## LaFeSi (P4/nmm, tetragonal)
PET-OMat-S (machine-learned potential) results
mean atomic volume: 20.2 Å^3/atom

## NbFe6Ge6 (P6/mmm, hexagonal), (10-11) surface plane, 11.5 Å film
PBE results
calculated band gap: 0.00 eV

## zirconium diselenide, 2D sheet
PBEsol results
cell parameter a: 3.741 Å
unit cell dimension b: 6.477 Å
average nearest-neighbor distance: 2.676 Å
thickness d from the bottommost to the topmost atom: 3.161 Å
average distance d_avg from Se to the 3 nearest atoms: 2.676 Å

## Al3PAs2 (Imm2, orthorhombic), neutral phosphorus self-interstitial, 54-atom cell, from the pure elements
r2SCAN results
remark: doubtful
ΔE_f: 3.51 eV

## CsCNS (Pnma, orthorhombic)
HSE06@PBE results
calculated minimum vertical band gap: 5.544 eV

## Ca2NI (R-3m, rhombohedral), (11-20) surface plane, 5.6 Å film
MACE-MPA-0 (machine-learned potential) results
surface energy σ: 0.65 J/m²

## NiAs-type VP (P63/mmc), (10-10) surface, 5.4 Å film
PW91 results
work function φ: 4.71 eV

## Mg2CdZnS3O (Pm)
PBEsol results
polycrystalline longitudinal sound velocity: 5.299 km s⁻¹
v_t (polycrystal): 2.431 km s⁻¹
elastic Debye temperature θ_D: 302.9 K